Task: estimate the hybrid DFT (HSE06) result for a film with its surfaces parallel to the (100) planes of Mo1 Ta1 V1 (around 8 Å in thickness, indices relative to the ordered structure's axes, outermost V exchanged for Ti).
Answer: work function φ 3.70 eV

Task: estimate the hybrid DFT (HSE06) result for a film with its surfaces parallel to the (10-10) planes of Ag2 La1 Li1 P2 (around 15 Å in thickness, indices relative to the ordered structure's axes, outermost Ag exchanged for Cu).
Answer: electron affinity (EA) 2.98 eV

Task: estimate the DFT (r2SCAN) result for the (001) surface of rock-salt AgBr (Fm-3m) (14.2 Å film).
Answer: calculated minimum direct energy gap 2.688 eV
Measurements on bulk AgBr (phase not stated) find a smallest direct gap of 4.44 eV (4.2 K, exciton peak plus binding energy, optical absorption).

Q: What does DFT (PBEsol) give for Cr3 Mo4 (P6/mmm)?
A: The mean density of states in a window of roughly ±0.4 eV centred on EF is 0.976 states/eV per atom.

Q: What does DFT (r2SCAN) give for the Au2 In1 La3 Mg3 (10-10) surface (P-62m) (6.5-Å-thick slab)?
A: The mean density of states in a window of roughly ±0.2 eV centred on EF is 1.040 states/eV per atom.

Task: estimate the DFT (r2SCAN) result for the (11-20) surface of LaRh2CoGa4 (R-3m) (8.3 Å film).
Answer: work function φ 4.07 eV

Task: estimate the DFT (r2SCAN) result for substitutional hafnium on the yttrium site in Ba3 Sb3 Y1 (C2/c) (1 of 4 replaced).
Answer: calculated width of the largest electronic gap close to EF 0.439 eV and calculated E_LUMO − E_HOMO 0.000 eV

Task: estimate the hybrid DFT (HSE06) result for the Pd5 S2 (001) surface (C2/c) (13.4-Å-thick slab) (remark: doubtful: it includes the strain energy of another functional's geometry).
Answer: specific surface energy 0.71 J m-2

Q: What does HSEsol give for the neutral calcium vacancy in Bi1 Ca2 O4 (Fd-3m) (56 atoms/cell)?
A: The mean density of states in a window of roughly ±0.4 eV centred on EF is 0.233 states/eV per atom.

Task: estimate the r2SCAN+D3(BJ)-ATM result for substitutional gallium on the molybdenum site in Mg2 Mo3 O8 (P63mc) (1 of 6 replaced) (remark: doubtful: a label or description may not fit the structure that was computed).
Answer: energy of substitution 1.09 eV

Task: estimate the HSE06+D3(BJ) result for Hg1 Se3 Zn2 (P1) (remark: doubtful: it includes the strain energy of another functional's geometry).
Answer: mixing enthalpy with respect to P3221 HgSe and P3221 ZnSe 33.37 meV/atom

Q: What does hybrid DFT (HSE06) give for the neutral gold vacancy in Au1 O1 Sc3 (I4/mcm) (supercell size: 30 atoms, reference: pure elements) (remark: doubtful: it includes the strain energy of another functional's geometry)?
A: The defect formation energy is 4.42 eV.

Q: What does WC give for NaMg2AlSe4 (I-42m)?
A: The bulk modulus K is 37 GPa.

Q: What does SG4 give for Pd substituting for Au in Ti6PtAu (Pm-3) (1 in 4) (remark: doubtful: it includes the strain energy of another functional's geometry)?
A: The energy of substitution is 0.14 eV.

Q: What does HSE12s give for Pt2 S1 Se7 Sn2 (P1)?
A: The calculated width of the largest electronic gap close to EF is 0.993 eV and the calculated E_LUMO − E_HOMO is 0.993 eV.

Q: What does r2SCAN+rVV10 give for the H3 Mg1 Ni2 (110) surface (Cmce) (8.0-Å-thick slab) (remark: doubtful: it includes the strain energy of another functional's geometry)?
A: The specific surface energy is 1.29 J m-2.

Q: What does hybrid DFT (HSE06) give for H substituting for O (site 1 of 3) in Bi2SO6 (C2/c) (2.78% H)?
A: The calculated width of the largest electronic gap close to EF is 2.404 eV, the calculated E_LUMO − E_HOMO is 1.540 eV, the cell spin magnetic moment is 1 μ_B and the maximum site-projected spin moment is 0.427 μ_B.

Task: estimate the DFT (PBEsol) result for the (11-20) surface of In2AlNAs2 (P3m1) (3.9 Å film).
Answer: specific surface energy 0.45 J m-2

Task: estimate the MS0 result for substitutional calcium on the lanthanum site in rhombohedral perovskite lanthanum aluminate (1 of 8 replaced) (remark: doubtful: it includes the strain energy of another functional's geometry).
Answer: energy of substitution 3.71 eV

Task: estimate the DFT (PBEsol) result for the (100) surface of GdVO3 (Pnma) (5.6 Å film) (remark: not the ground state).
Answer: work function φ 3.13 eV

Task: estimate the DFT (LDA) result for the Ru1 Sn1 Ti1 V1 (110) surface (F-43m) (4.4-Å-thick slab).
Answer: net magnetization 0.66 μ_B/atom

Q: What does HSE06+D3(BJ) give for Cd2 S2 Se1 Zn1 (Cm)?
A: The calculated width of the largest electronic gap close to EF is 2.231 eV and the calculated E_LUMO − E_HOMO is 2.231 eV.

Task: estimate the DFT (r2SCAN) result for the Al6 Ni1 Ti1 (010) surface (C2/m) (3.9-Å-thick slab) (remark: doubtful).
Answer: work function φ 4.36 eV

Q: What does rev-vdW-DF2 give for Ga2 In1 Te4 (I-42m)?
A: The mean density of states in a window of roughly ±0.2 eV centred on EF is 0.357 states/eV per atom.